Simulation summary

Compound & Space group & Functional & Result \\
\hline
MoSCl3 & C2/c & r2SCAN+U+rVV10 & highest spin moment in any atom-centred sphere 1.39 μ_B; ΔE (lowest non-altermagnetic order minus lowest altermagnetic order) -1.5 meV per magnetic atom \\
Pd2AuGa & P4/mmm & DFT-r2SCAN & unscreened Drude plasma energy 6.57 eV; lowest principal unscreened plasma frequency 6.23 eV; plasmonic quality factor −ε1/ε2 at 633 nm 0.60; fraction of incident sunlight absorbed by an opaque specimen 32 %; visible light transmission (VLT) through a 10 nm film 34 %; spectral width of the hyperbolic regime 0.00 eV \\